First-principles data

SOGGA predicts that a (100) slab of SrMg<sub>2</sub>PtIn (space group I4mm, no. 107) (8.7 Å slab) has a WF of 3.34 eV.

vdW-DF3-opt2 gives Bi replacing Se (Bi<sub>Se</sub>) in CuAlSeTe (space group I2<sub>1</sub>2<sub>1</sub>2<sub>1</sub>, no. 24) (1 out of 8) (remark: doubtful: it includes the strain energy of another functional's geometry) a substitution energy E<sub>sub</sub> of 2.16 eV.

WC predicts that Al replacing Zn (Al<sub>Zn</sub>) (site 2 of 3) in Ba<sub>2</sub>Zn<sub>4</sub>In<sub>3</sub>Sn (space group P-4m2, no. 115) (1 out of 16) has an average DOS within approximately ±0.4 eV of the Fermi level of 0.408 states/eV per atom.

r²SCAN+rVV10 gives the (10-10) surface of Sc6MnAs2 (space group P-62m) (18.7 Å film) a WF of 3.12 eV.